Computed values

With PET-MAD-S 1.6 (machine-learned potential), we obtain for InAg3 (Fm-3m) an E_form of -0.02 eV per atom.
With PBE, we obtain for Dy2ScFe2 (P4/mbm, #127) an E_form of 0.01 eV per atom.
Calculations on ordered Ta0.5Nb0.5Co2 (P-3m1, #164) (+1% biaxial strain in the (0001) plane) with MACE-MPA-0 (machine-learned potential) yield a strain energy Es of 2.476 meV/atom and a mean in-plane stress σ∥ (positive = tensile) of 3.073 GPa.
With PET-OMAD-S (machine-learned potential), we obtain for fluorite-type CoSi2 (Fm-3m, #225) (+1.5% biaxial strain in the (001) plane) (remark: without LO-TO splitting) a highest optical phonon frequency at Γ of 344 cm^-1.
Calculations on HfZrO4 (P4/mmm) (at 2 GPa) with mBJ yield a calculated band-gap energy of 4.62 eV.
Calculations on HfSn3O8 (Cmmm) (at 4.5 GPa) with r2SCAN yield a distance from hafnium to the furthest atom in its first coordination sphere of 2.188 Å and a relative volume change of -1.795 %.
With PBEsol, we obtain for NaAg4Bi2 (R-3m, #166) (on the lattice of NaAg4Sb2) an average distance from each atom to its closest neighbor of 2.868 Å and a ⟨d⟩ from the Bi site to its 10 NNs of 3.065 Å.
Calculations on ScBN2 (P3m1, #156) (on the lattice of AlBN2) with r2SCANh yield a calculated band-gap energy of 2.77 eV.
Calculations on ZrTi2FeNi2 (P21/m) with PBE yield a DOS near EF (about ±0.4 eV) of 0.738 states/eV per atom.
With SCAN, we obtain for SnC (P6_3/mmc, #194) an average volume per atom of 15.7 A^3/atom.
Calculations on CoRh4Al5 (P4/m, #83) with PET-OMat-S (machine-learned potential) yield a lowest q = 0 optical phonon frequency ν_opt (minus sign if imaginary) of 132.0 cm^-1.
Calculations on ordered CoNiSi0.5Ge0.5 (Pm, #6) (+0.75% uniaxial strain along [001]) with SCAN yield a DOS near EF (about ±0.4 eV) of 0.701 states/eV per atom.